Simulation summary

- LiSnBr₃ (R3c, no. 161), (11-20)-oriented surface, thickness t = 3.6 Å: HISS theoretical Eg (direct) 4.592 eV
- Nb₃Se₅ (P1, no. 1), S incorporated on the Se sublattice (site 4 of 10), 1 out of 30: DFT (PBEsol) (remark: doubtful: the cell isn't fully relaxed) substitution energy -0.44 eV
- TaWSe₂Te₂ (P3m1, no. 156), neutral Te vacancy (site 3 of 4), 36-atom simulation cell: r2SCAN-L electronic DOS in a window of about ±0.4 eV centered on the Fermi energy 0.417 states/eV per atom
- Bi₂OS₂ (P4/nmm, no. 129), C incorporated on the S sublattice (4-fold site), doped with 25% carbon: PBEsol+SOC (remark: doubtful: the moment doesn't fit the electron count, so bands are partly filled on this k-mesh) total spin magnetic moment of the cell 1.38 μB, maximum spin magnetic moment on a single atom 0.506 μB, largest orbital moment magnitude on any atom 0.007 μB
- Mo₃VSe₃Te₅ (P3m1, no. 156), neutral vanadium antisite on the Se site (site 1 of 3), 36-atom simulation cell: PBEsol+DMFT long-time d-shell moment in the paramagnet (maximum over sites) 1.479 μB, largest instantaneous d-shell magnetic moment 2.422 μB
- TaIr₈ (I4/mmm, no. 139): DFT (r2SCAN) electronic DOS in a window of about ±0.2 eV centered on the Fermi energy 0.848 states/eV per atom
- ordered Cs₀.₅Rb₀.₂₅K₀.₂₅CdSb₀.₅As₀.₅ (P1, no. 1): DFT (PBEsol) atomic volume 31.9 Å³/atom
- ordered TiMoS₃.₅Te₀.₅ (P3m1, no. 156), Bi incorporated on the Ti sublattice (3-fold site), 1 out of 8: HSE12s (remark: doubtful) total spin magnetic moment of the cell 1.866 μB
- Y₂PtSi₃ (P6/mmm, no. 191), Al incorporated on the Pt sublattice, 1 out of 4: r2SCAN+SOC electronic DOS in a window of about ±0.4 eV centered on the Fermi energy 0.287 states/eV per atom
- Y₄C₂Te (P2₁/m, no. 11), P incorporated on the Te sublattice, 1 out of 4: r2SCAN+SOC electronic DOS in a window of about ±0.4 eV centered on the Fermi energy 0.464 states/eV per atom
- GaB₂P₂Sb (P3m1, no. 156): DFT (PBEsol) atomic volume 16.5 Å³/atom
- LaPdCuSn2 (Cmme), Co substituting for Pd, 1 in 6: PET-OMat-S (machine-learned potential) substitution energy 1.04 eV
- Cd2OS (Cmc21), neutral S vacancy, 32-atom cell, from the pure elements: DFT (PBEsol) E_f 1.85 eV
- Mg₄Rh₂PtAu (R-3m, no. 166), (10-10)-oriented surface, thickness t = 6.4 Å: r2SCAN+SOC work function φ 4.07 eV
- AgZnInSe3 (Cm): DFT (PBEsol) bulk modulus B 57 GPa
- BaTiSe3 (P3m1), (11-20) surface, 4.5 Å film: MS2 (remark: doubtful: it includes the strain energy of another functional's geometry) γ_surf 0.02 J m-2